First-principles data

HSEsol gives Au9Mg2Zn (space group P4/mmm) (remark: doubtful) a D(E) averaged from about 0.4 eV below to about 0.4 eV above EF of 0.230 states/eV per atom.

r2SCAN+SOC predicts that Ag3Al5 (space group P3m1) has a D(E) averaged from about 0.4 eV below to about 0.4 eV above EF of 0.337 states/eV per atom.

HSE06 predicts that neutral V_N (next to 6 W) in Cr2N5W3 (space group P-6m2) (supercell of 40 atoms) has a D(E) averaged from about 0.4 eV below to about 0.4 eV above EF of 0.400 states/eV per atom.

HISS predicts that Al_Ga in Ga3In2NiY3 (space group P31m) (substitution level 1/9) has a D(E) averaged from about 0.4 eV below to about 0.4 eV above EF of 0.275 states/eV per atom.